[r²SCAN] ordered Mg0.125Zn0.875Se (space group F-43m, no. 216), Se-site Si (Si_{Se}), ordered alloy, 16e, Zn×4 at 2.47 Å on average: distance from the Si atom to its nearest neighbour, Se (charge +4) = 2.44 Å, displacement of the Si atom from the lattice site (charge +4) = 2.07 Å, distance from the Si atom to its nearest neighbour, Zn (charge +2) = 2.30 Å, displacement of the Si atom from the lattice site (charge +2) = 1.48 Å, distance from the Si atom to its nearest neighbour, Zn (charge 0) = 2.34 Å, displacement of the Si atom from the lattice site (charge 0) = 0.09 Å